Simulation summary

gas-phase reaction Hf(iPr)Cl3 → HfHCl3 + propene
functional: transition-state theory on ωB97M-V//PBE0-D3(BJ)
remark: not checked against measurements
common logarithm of the unimolecular rate coefficient in the high-pressure limit (s⁻¹), 200 °C: -1.5
common logarithm of the unimolecular rate coefficient in the high-pressure limit (s⁻¹), 300 °C: 1.1
common logarithm of the unimolecular rate coefficient in the high-pressure limit (s⁻¹), 400 °C: 2.9

gas-phase reaction SbH2Ph → SbH + C6H6
functional: transition-state theory on ωB97M-V//PBE0-D3(BJ)
remark: not checked against measurements; the products need a change of spin
common logarithm of the unimolecular rate coefficient in the high-pressure limit (s⁻¹), 200 °C: -4.6
common logarithm of the unimolecular rate coefficient in the high-pressure limit (s⁻¹), 300 °C: -1.5
common logarithm of the unimolecular rate coefficient in the high-pressure limit (s⁻¹), 400 °C: 0.6

gas-phase reaction IrHBr2 → IrBr + HBr
functional: transition-state theory on ωB97M(2)//PBE0-D3(BJ)
remark: not checked against measurements; the saddle lies below the separated products; spin-orbit coupling is treated only roughly
common logarithm of the unimolecular rate coefficient in the high-pressure limit (s⁻¹), 200 °C: -12.4
common logarithm of the unimolecular rate coefficient in the high-pressure limit (s⁻¹), 300 °C: -7.4
common logarithm of the unimolecular rate coefficient in the high-pressure limit (s⁻¹), 400 °C: -3.9

gas-phase reaction Hf(OMe)4 → HfH(OMe)3 + HCHO
functional: transition-state theory on r2SCAN-D4//PBE0-D3(BJ)
remark: not checked against measurements; the saddle lies below the separated products
common logarithm of the unimolecular rate coefficient in the high-pressure limit (s⁻¹), 200 °C: -11.8
common logarithm of the unimolecular rate coefficient in the high-pressure limit (s⁻¹), 300 °C: -7.2
common logarithm of the unimolecular rate coefficient in the high-pressure limit (s⁻¹), 400 °C: -3.9

the gas-phase reaction HfCl3(OiPr) → HfHCl3 + Me2CO
functional: transition-state theory on PBE0-D3(BJ)//ωB97M-V
remark: not checked against measurements; the saddle lies below the separated products
common logarithm of the unimolecular rate coefficient in the high-pressure limit (s⁻¹), 200 °C: -10.0
common logarithm of the unimolecular rate coefficient in the high-pressure limit (s⁻¹), 300 °C: -5.0
common logarithm of the unimolecular rate coefficient in the high-pressure limit (s⁻¹), 400 °C: -2.3

gas-phase reaction ZnH(OEt) → ZnH2 + MeCHO
functional: transition-state theory on r2SCAN-D4//PBE0-D3(BJ)
remark: not checked against measurements
common logarithm of the unimolecular rate coefficient in the high-pressure limit (s⁻¹), 200 °C: -1.1
common logarithm of the unimolecular rate coefficient in the high-pressure limit (s⁻¹), 300 °C: 1.4
common logarithm of the unimolecular rate coefficient in the high-pressure limit (s⁻¹), 400 °C: 3.2

gas-phase reaction AlCl2(NEt2) → AlHCl2 + EtN=CHMe
functional: transition-state theory on PBE0-D3(BJ)
remark: not checked against measurements; the saddle lies below the separated products
common logarithm of the unimolecular rate coefficient in the high-pressure limit (s⁻¹), 200 °C: -2.0
common logarithm of the unimolecular rate coefficient in the high-pressure limit (s⁻¹), 300 °C: 0.6
common logarithm of the unimolecular rate coefficient in the high-pressure limit (s⁻¹), 400 °C: 2.6

gas-phase reaction SiMe3(OEt) → SiHMe3 + MeCHO
functional: transition-state theory on r2SCAN-D4//PBE0-D3(BJ)
remark: not checked against measurements
common logarithm of the unimolecular rate coefficient in the high-pressure limit (s⁻¹), 200 °C: -18.5
common logarithm of the unimolecular rate coefficient in the high-pressure limit (s⁻¹), 300 °C: -12.9
common logarithm of the unimolecular rate coefficient in the high-pressure limit (s⁻¹), 400 °C: -9.0